Computed values

Formula & Symmetry & System & Functional & Remark & EA [eV] & observed \\
\hline
Rb2MgFeH6 & P-3m1 & (11-20) surface, 9.0 Å film & HSE12s & - & 1.9 & - \\
monoclinic calcium tungsten nitride (Ca$_{2}$W$_{2}$N$_{5}$) & C2/m & (110)-oriented surface, 14.0 Å film & rMS-RPBEl & - & 1.5 & - \\
tetragonal Zn$_{5}$SSe$_{2}$Te$_{2}$(100) surface & I$\bar{4}$m2 & 6.1 Å film & r²SCAN & - & 3.5 & - \\
trigonal barium gallium tin hydride (BaGaSnH) & P3m1 & (11$\bar{2}$0)-oriented surface, 11.3 Å film & GGA-PBEsol & - & 3.5 & - \\
trigonal TlCdSbBr$_{6}$(11$\bar{2}$0) surface & P312 & 3.6 Å film & HSE & - & 4.0 & - \\
BaCuBi & P-6m2 & (11-20) surface, 4.6 Å film & HSE & - & 2.3 & - \\
Sb$_{2}$S$_{3}$ & - & neutral S monovacancy (V$_{S}$) (site 2 of 3) in a sheet, 30-atom cell & GGA-PBEsol & - & 4.0 & - \\
monoclinic HfZrS$_{2}$Se$_{2}$ & Pm & free-standing 2D crystal, 1 layer & HSE06+D3(BJ) & doubtful & 4.9 & - \\
In5AlAs6 & P31m & (10-10) surface, 19.1 Å film & HSE & - & 4.0 & - \\
trigonal indium aluminum arsenide (InAlAs$_{2}$) & P3m1 & (11$\bar{2}$0)-oriented surface, 12.4 Å film & r²SCAN & - & 3.9 & - \\
rhombohedral Mg$_{2}$Pb$_{3}$S$_{4}$Se(11$\bar{2}$0) surface & R$\bar{3}$m & 6.0 Å film & HSEsol & - & 4.3 & - \\
monoclinic indium aluminum arsenide (In$_{2}$AlAs$_{3}$) & C2 & (100)-oriented surface, 6.3 Å film & GGA-PBEsol & - & 4.8 & - \\
tetragonal Ag$_{2}$InBS$_{4}$(100) surface & I$\bar{4}$ & 8.3 Å film & HISS & - & 3.6 & - \\
rhombohedral indium gallium phosphide (InGa$_{4}$P$_{5}$) & R3m & (11$\bar{2}$0)-oriented surface, 7.8 Å film & HISS & - & 3.9 & - \\
orthorhombic BiSbSe$_{3}$ & Pmn2$_{1}$ & free-standing 2D crystal, 2 layers & r2SCAN+D4 & - & 4.4 & - \\
monoclinic WMoS$_{2}$Se$_{2}$ & C2/m & free-standing 2D crystal, 1 layer & r2SCAN+D3(BJ) & doubtful & 3.7 & - \\
AuAsO4 & I-4 & (100) surface, 6.0 Å film & TASK & - & 5.8 & - \\
rhombohedral magnesium cadmium zinc selenide (Mg$_{2}$CdZn$_{2}$Se$_{5}$) & R3m & (11$\bar{2}$0)-oriented surface, 4.1 Å film & HLE16 & - & 3.8 & - \\
tetragonal Sr$_{2}$CuGe$_{2}$O$_{7}$(100) surface & P$\bar{4}$2$_{1}$m & 8.3 Å film & SOGGA & - & 3.9 & - \\
monoclinic AlBN$_{2}$(010) surface & Pc & 11.3 Å film & GGA-PBEsol & - & 2.1 & - \\
orthorhombic cesium copper sulfide (CsCuS) & Cmcm & (100)-oriented surface, 10.5 Å film & r²SCAN & - & 0.8 & - \\
HfO2 & C2/m & (100) surface, 5.2 Å film & DFT-LDA & - & 3.2 & HfO2 (phase not stated): electron affinity 2.7 eV \\
rhombohedral CsBiSTe(11$\bar{2}$0) surface & R3m & 6.5 Å film & r²SCAN & - & 3.4 & - \\
trigonal lanthanum copper sulfide (LaCuS$_{2}$) & P3m1 & (11$\bar{2}$0)-oriented surface, 8.1 Å film & HSE12 & - & 1.9 & - \\